Computed values

| Formula | Symmetry | Method | Minimum optical phonon frequency ω_min at the Γ point (imaginary modes negative) [cm⁻¹] |
|---|---|---|---|
| As₄Ga₂In₃Sb | R3m, No. 160 | BEEF-vdW | 29.86 |